{"compound": "HfO2", "space_group": "Pca21", "system": "C on O's site next to a vacancy of O, charge +3, at a 3-fold site of O and a 4-fold site of O, C1 symmetry", "method": "PBEsol at r2SCAN's lattice", "bond length C-O (at the defect) [Å]": 1.396}
{"compound": "shorted MIM capacitor with a wurtzite Al0.67Sc0.33N(0001) dielectric and Pt(111) electrodes", "system": "8 cation planes thick, ordered alloy with zigzag chains of the rarer cation, fcc Pt strained to fit the film, single domain, with In in place of all the outermost cations at its top interface, polarized away from the top interface, at the interface that the polarization points away from", "method": "r2SCAN+rVV10", "remark": "not checked against measurements; an interface reacted", "areal density of contacts from the film's N to the electrode's Pt [per nm²]": 14.5, "shortest length of contacts from the film's N to the electrode's Pt [Å]": 1.97, "mean length of contacts from the film's N to the electrode's Pt [Å]": 2.01, "areal density of contacts from the film's In to the electrode's Pt [per nm²]": 7.2, "shortest length of contacts from the film's In to the electrode's Pt [Å]": 3.06, "mean length of contacts from the film's In to the electrode's Pt [Å]": 3.13}
{"compound": "O_i near the a-Al2O3/a-InGaZn4O7 interface", "system": "4.3 Å into the amorphous InGaZn4O7 from interface 1, bonded to 1 Ga + 1 In + 2 Zn at charge 0, bonded to 2 Al + 1 In + 1 Zn at charge -2", "method": "TASK", "remark": "one site in one model; the glass itself may hold the carrier; includes a wider rearrangement of the stack; the defect moves or rebonds away from this site; not converged with the cell's size; its depth differs with its charge; the same calculation in HSE06 missed its lab check", "transition level above valence band of amorphous InGaZn4O7 (0/-2) [eV]": 0.68}
{"compound": "gas-phase oxidative addition of HBr to CuCl to form CuHBrCl", "method": "transition-state theory with Eckart tunneling on PW6B95-D3(BJ)//ωB97X-D3(BJ)", "remark": "the same calculation in ωB97M-V missed its lab check on rates; needs a change of spin, so may be far slower; may be far slower at low pressure; a path in another spin may be far faster", "log10 of the rate constant in cm³ molecule⁻¹ s⁻¹ (100 °C, triplet path, high-pressure limit)": -42.0, "log10 of the rate constant in cm³ molecule⁻¹ s⁻¹ (200 °C, triplet path, high-pressure limit)": -35.5, "log10 of the rate constant in cm³ molecule⁻¹ s⁻¹ (300 °C, triplet path, high-pressure limit)": -31.1, "log10 of the rate constant in cm³ molecule⁻¹ s⁻¹ (400 °C, triplet path, high-pressure limit)": -28.1}
{"compound": "AlH(CH3) adsorbed on the mixed aluminum/iridium-terminated (110) face of IrAl already covered with 9.8 fluorine atoms per square nanometer", "system": "slab area 1.02 × 10⁻¹⁴ cm² per cell", "method": "rev-vdW-DF2", "remark": "this method missed its lab check on clean surfaces; the surface itself rearranges; the layer rearranges into a higher form than its reference, and a lower one may exist; a bond is so stretched that an adsorbate may be little more than its pieces; the layer has a lower arrangement that the search missed; the search may have missed a lower arrangement of the layer; may include a further rebuilding of the surface", "change in adsorption energy from the clean surface (positive if weaker) [eV]": -1.31}
{"compound": "the reaction MoCl5* → MoCl4* + Cl* on Si-terminated tetragonal MoSi2(112) precovered with 6.5 Cl per nm²", "system": "1.24 nm² cell", "method": "RPBE//rev-vdW-DF2", "remark": "the barrier may be far too high, as the path may not begin at the reactant's lowest pose; the saddle has no imaginary mode on a rigid slab; the surface itself rearranges; the layer rearranges into a higher form than its reference, and a lower one may exist; may include a further rebuilding of the surface; the saddle is mainly another motion than the bond's breaking; it binds differently on the clean surface; further bonds break past the saddle", "energy of the transition state less that on the clean surface, both relative to the gas [eV]": 5.78}
{"compound": "amorphous In-Zn oxide (In:Zn = 2:1)", "system": "In atom (bonded to 5 O; 3.43 Å from the defect) at interstitial H (charge +1; as a hydroxyl; nearest metals Zn at 2.4 Å, Zn at 2.6 Å, In at 2.7 Å, In at 2.9 Å and In at 2.9 Å)", "method": "LAK on r2SCAN geometries", "remark": "such values missed their lab check, which had only other elements; a learned potential made the glass", "quadrupole coupling C_Q of ¹¹⁵In [MHz]": 159}
{"compound": "sinoite (disilicon dinitride oxide)", "system": "fluorine-oxygen pair (F_O–O_N), charge +1, spin 1/2, about C1 symmetry, nucleus: Si with 2 N at 1.71 Å and 1 O at 1.86 Å, with the most spin", "method": "DD-PBE0 on HSE06 geometries", "remark": "this charge is never the stable one", "net spin on the atom (in its Voronoi cell) [electrons]": 0.560}
{"compound": "alpha-cristobalite SiO2 (101) surface carrying 4.9 × 10¹⁴ single silanols/cm²", "system": "band of the Si-O stretch of OH bonded to Si (mixed with the bend of OH bonded to Si; motion of the slab's own bonds; the lower in wavenumber of 2 such; 2 modes per cell) at the reacting site before the step O-SiMe3* + SiH(NMe2)3 → O-SiH(NMe2)2* + SiMe3(NMe2) (earlier: SiMe3(NMe2) binds at O-H and loses NMe2 as HNMe2), computational cell 1.6 nm² in area", "method": "rev-vdW-DF2", "remark": "such values missed their lab check in r2SCAN+rVV10", "harmonic wavenumber (intensity-weighted mean) [cm-1]": 876}
{"compound": "bare WC(0001), ending in W", "system": "ordered monolayer of the phosphonic acid C10H6F17O3P (R-PO(OH)2 → RPO3H* + ½ H2, R = 1H,1H,2H,2H-perfluorodecyl), packing density 3.42 molecules/nm², 1 per supercell", "method": "optB88-vdW on rev-vdW-DF2 geometries", "remark": "this kind of calculation missed its lab check; such changes were mostly too negative; noisy by about 0.05 eV", "change in work function on coating [eV]": -0.69}
{"compound": "bixbyite indium sesquioxide", "system": "germanium-magnesium pair (Ge_In–Mg_In), charge +1, spin 1/2, on the In site with 6 O at a mean 2.18 Å and the In site with 6 O at a mean 2.19 Å, about C1 symmetry, nucleus: In with 6 O at 2.14 to 2.27 Å, 4.59 Å from the atom with the most spin", "method": "r2SCAN on HSE06 geometries", "remark": "a lower, rearranged state exists", "quadrupole coupling eQVzz/h of ¹¹⁵In [MHz]": 101, "net spin on the atom (in its Voronoi cell) [electrons]": 0.002}
{"compound": "amorphous LaAlO3", "system": "reaction Al-O + CH3OH → Al-OCH3 + H-O of one molecule with one Al-O bond, at one 1.81 Å bond picked as typical, with the attacked Al bonded to 4 O, and the leaving O to 2 Al and 2 La at angles of 94°, 97° and 158° to the bond, before the molecule comes", "method": "r2SCAN+rVV10", "remark": "a learned potential made the glass", "Bader charge of the attacked Al [e]": 2.46, "Bader charge of the leaving O [e]": -1.62}